Computed values

[r2SCAN+U] Suzuki-type Li₆CoCl₈: bandgap pressure coefficient αP = -40.0 meV/GPa, calculated dE_g/d ln V = 1.24 eV, calculated hydrostatic deformation potential of the lowest direct gap (dE/d ln V) = 1.24 eV, volume dependence of the magnetic moment, ∂ln m/∂ln V = 0.00, bulk modulus −V(∂P/∂V) = 30.9 GPa
[r2SCAN+U] Sr₂FePaO₆ (space group Fm3̄m, No. 225): spacing between the uppermost valence band and the next one of like spin = 0.00 eV
[r²SCAN] Lu2RhIr (space group Fm-3m): N(EF) with SOC = 0.28 per eV per atom, cohesive energy Ec including the spin-orbit interaction = 6.04 eV atom⁻¹
[r²SCAN] ZrTiMoPt (space group F4̄3m, No. 216): CIELAB lightness = 80, CIELAB red-green coordinate a* = 0.00, CIELAB yellow-blue coordinate b* = -7, chroma (C*ab) = 7
[r²SCAN] Nb₃Co₃C (space group Fd3̄m, No. 227): ΔHf = -0.25 eV atom⁻¹
[r²SCAN] Y2AgGa2 (space group C2/m): unscreened plasma energy of the conduction electrons = 2.78 eV, minimum Drude plasma frequency over polarization directions = 2.09 eV, lowest volume plasmon energy Ep = 13.12 eV, localized surface plasmon resonance quality factor −ε1/ε2 at 633 nm = 0.30, percentage of solar radiation absorbed by an opaque slab = 45 %, luminous transmittance of a 10 nm thick film = 38 %
[HSE06] AuS2Br (space group C2221): calculated band gap Eg = 1.47 eV
[r²SCAN] La3Rh2Ga2 (space group Pbcm): resistivity–mean free path product along the worst axis = 56.8 ×10⁻¹⁶ Ω m²
[r2SCAN+U] Mg₃NpO₆ (space group R3̄, No. 148): nearest-neighbour Mg–O distance = 2.02 angstrom, nearest-neighbour Np–O distance = 2.05 angstrom
[r²SCAN] Ca5Pd6In (space group Immm): plasma frequency = 4.24 eV, rms Fermi velocity ⟨v_F²⟩^(1/2) = 6.47 ×10⁵ m/s, ρ0 × λ = 18.7 ×10⁻¹⁶ Ω m², minimum plasma frequency = 3.93 eV, highest plasma frequency ωp in any direction = 4.46 eV, product of resistivity and electron mean free path along the most favourable axis = 16.8 ×10⁻¹⁶ Ω m²
[r²SCAN] BaRhZn (space group P6̄m2, No. 187): Vzz(Zn) = 8.41 ×10²¹ V/m², EFG asymmetry (Zn) = 0.00, abs(CQ) for Zn = 24.8 MHz, highest zero-field quadrupole resonance frequency of the Zn nuclei = 7.44 MHz
[r²SCAN] SrNbO2N (space group P4mm): mh (∥ ab) = 12 m_e, m*h,∥c = 0.23 m_e